| compound | symmetry | case | functional | remark | ionization energy [eV] |
|---|---|---|---|---|---|
| ZrTiSeS5 | Pm | sheet, 2 layers | r2SCAN | doubtful | 6.03 |